DFT results

Calculations on ZnIn4As4Te [I-4] with r²SCAN yield an energy of formation of -0.4 eV/atom.
With r²SCAN+rVV10, we obtain for LiAlSi2N4 [Pc] an energy of formation of -1.4 eV/atom.
Calculations on CrZr2VN4 [R-3m] with r²SCAN yield an energy of formation of -1.5 eV/atom.
Calculations on MoCoGe [F-43m] with r²SCAN yield an energy of formation of 0.0 eV/atom.
With r²SCAN+rVV10, we obtain for BaTm2Te4 [Pnma] an energy of formation of -1.8 eV/atom.
With r²SCAN+rVV10, we obtain for zinc metavanadate [Ccce] an energy of formation of -2.3 eV/atom.
With r²SCAN+rVV10, we obtain for sulvanite-type copper vanadium telluride an energy of formation of -0.3 eV/atom.
Calculations on Zn3Sn3As2P4 [I-42d] with r²SCAN+rVV10 yield an energy of formation of -0.3 eV/atom.
Calculations on Pt2InGa [Pmmn] with r²SCAN yield an energy of formation of -0.7 eV/atom.
Calculations on NaCuHgHfO4 [P-1] with HSE yield an energy of formation of -1.8 eV/atom.
Calculations on NaLiLa6Co4Zn2B4 [P4mm] with r²SCAN+rVV10 yield an energy of formation of -0.3 eV/atom.
With r²SCAN, we obtain for CeAl2N3 [Cmc21] an energy of formation of -1.6 eV/atom.
Calculations on PbCu16Be7Ge7SiSe32 [P-42m] with HSE yield an energy of formation of -0.5 eV/atom.
With r²SCAN, we obtain for CaLaSi2 [Pmmn] an energy of formation of -0.7 eV/atom.
Calculations on Tl2Ba21F48 [Cmmm] with r²SCAN yield an energy of formation of -3.9 eV/atom.
With r²SCAN, we obtain for Ba2Zn(BO3)2 [C2/m] an energy of formation of -2.7 eV/atom.
Calculations on indium(II) selenide [P-3m1] with r²SCAN yield an energy of formation of -0.7 eV/atom. Experimentally, InSe (phase not stated) has a formation enthalpy of -118 kJ/mol (powder, 298.15 K, uncertainty 13 kJ/mol, auxiliary data not documented, oxygen combustion calorimetry).
With r²SCAN+U+rVV10, we obtain for CuMgTeSe3O10 [P1] an energy of formation of -1.2 eV/atom.
Calculations on Rh3CuH [P-3m1] with r²SCAN yield an energy of formation of 0.1 eV/atom.
Calculations on In4SbP3 [I-42m] with r²SCAN+rVV10 yield an energy of formation of -0.3 eV/atom.
With GGA-PBEsol, we obtain for Li3Bi3Te2O12 [Ia-3d] an energy of formation of -1.5 eV/atom.
With r²SCAN, we obtain for NaNi5Ge3 [P4/mmm] an energy of formation of -0.2 eV/atom.
With r²SCAN, we obtain for WAs6O12 [R-3] an energy of formation of -1.4 eV/atom.
With HSEsol, we obtain for Tl4TiSiO10 [P21/m] an energy of formation of -1.5 eV/atom.
With revTPSS, we obtain for Ni3GaGe2Si3 [Imm2] an energy of formation of -0.3 eV/atom.
Calculations on HoRhBi [P-62m] with r²SCAN yield an energy of formation of -0.8 eV/atom.
Calculations on TiAg2Al5 [P4/mmm] with r²SCAN yield an energy of formation of -0.2 eV/atom.
Calculations on lithium hydrogen fluoride [R-3m] with r²SCAN yield an energy of formation of -2.5 eV/atom. Experiment gives it a formation enthalpy of -225.22 kcal/mol, or -2.4416 eV/atom (298 K).
With r²SCAN+rVV10, we obtain for aluminum orthoarsenate [I4_1md] an energy of formation of -2.2 eV/atom. Experimentally, AlAsO4 (P3121) has a formation enthalpy of -1431.1 kJ/mol (298.15 K).
With r²SCAN, we obtain for TaNi4Pb [P4/nmm] an energy of formation of -0.2 eV/atom.
Calculations on KSc8Co6Te2 [P4/mmm] with r²SCAN yield an energy of formation of -0.6 eV/atom.
With r²SCAN+rVV10, we obtain for Cd7Zn2S8Cl2 [P-4m2] an energy of formation of -0.9 eV/atom.